Crystal	Space group	Case	Functional	Substitution energy E_sub [eV]
SrAl3Si	I4mm	Ge at the Si position, substitution level 1/5	PET-MAD-S 1.6 (machine-learned potential)	-0.2